compound & symmetry & system & theory & remark & result \\
\hline
trigonal Hf-Ru compound Hf2Ru & P-3m1, no. 164 & - & optB88-vdW & - & calculated Eg 0.00 eV \\
tetragonal Ta-Pt-Zn compound TaPtZn2 & P4mm, no. 99 & - & r2SCAN & - & basal-plane resistivity scaling figure of merit (ρ0λ) 18.50 10⁻¹⁶ Ω m²; out-of-plane (c-axis) ρλ product 14.82 10⁻¹⁶ Ω m² \\
monoclinic gold cadmium aluminum telluride (AuCdAlTe3) & Cm, no. 8 & - & HSE06 & - & formation energy -0.45 eV per atom \\
triclinic Cd8S2Te3Se3 & P1, no. 1 & - & HSE06 & - & mass density 5.428 g/cc; mean distance to the closest neighbouring atom 2.629 Å; lattice parameter a 7.198 Å; b-axis length 7.632 Å; c 8.815 Å; mean Se–neighbor distance (4 nearest neighbors) 2.673 Å \\
rhombohedral scandium indium nitride (ScInN2) & R3m, no. 160 & -0.75% uniaxial strain along [0001] & PET-MAD-S 1.6+D3(BJ) (machine-learned potential) & - & average volume per atom 14.9 A^3/atom \\
monoclinic Lu2Cu2S2TeSe & Cm, no. 8 & - & MACE-MPA-0 (machine-learned potential) & - & min. optical phonon freq. at Γ (imag. as negative) 56.32 1/cm \\
tetragonal CuAl3P2Se2 & P-4m2, no. 115 & +2% biaxial strain in the (001) plane & AM05 & doubtful & ε∞ (isotropic average) 8.190; polarization-averaged long-wavelength refractive index 2.862 \\
tetragonal yttrium silver selenide (YAgSe2) & P-421m, no. 113 & - & PET-MAD-S 1.6 (machine-learned potential) & - & min. optical phonon freq. at Γ (imag. as negative) 35.82 1/cm; κl,avg (300 K) 1.712 W/mK; lattice thermal conductivity perpendicular to the c axis at 300 K 1.735 W/mK; κL,c(300 K) 1.665 W/mK; direction-averaged lattice contribution to the thermal conductivity at 300 K with every element isotopically pure 1.721 W/mK \\
cubic yttrium aluminum oxide (Y6Al2O) & Fm-3m, no. 225 & - & SevenNet-l3i5 (machine-learned potential) & - & vL (polycrystal) 4.252 km/s; transverse elastic wave velocity in the polycrystal 2.067 km/s; Debye temperature (elastic) 238.7 K \\
monoclinic In4AlGaP2As4 & Cm, no. 8 & -0.75% biaxial strain in the (001) plane & PET-MAD-S 1.6+D3(BJ) (machine-learned potential) & - & elastic strain energy 1.235 meV atom⁻¹; avg. in-plane stress (+ = tension) -1.040 GPa \\
monoclinic sodium lithium indium oxide (Na3Li2InO4) & C2, no. 5 & - & PBEsol & - & ω_max(Γ) of the simulation cell 536.6 1/cm \\
beta-MoNi4 & - & -3% biaxial strain in the (001) plane & SevenNet-0 (machine-learned potential) & without LO-TO splitting & highest Γ-point phonon frequency 266 1/cm \\
rhombohedral In3Ga4P6As & R3m, no. 160 & +3% biaxial strain in the (0001) plane & MACE-MPA-0+D3(BJ) (machine-learned potential) & - & average volume per atom 24.0 A^3/atom \\
W8NbMo & P-1 & -4.5% biaxial strain in the (001) plane, other dimensions held & r2SCAN & - & elastic strain energy 156.2 meV atom⁻¹; avg. in-plane stress (+ = tension) -39.05 GPa \\
monoclinic CdHg5Se2Te4 & Cm, no. 8 & at 3 GPa & r2SCAN & - & average volume per atom 31.4 A^3/atom \\
monoclinic Ba8P4SO & C2/m, no. 12 & - & HSE06 & doubtful: the cell and its end members may not have kept one structure & mixing energy relative to Ba4P2O and Ba4P2S in the Cmce structure 7.385 meV atom⁻¹ \\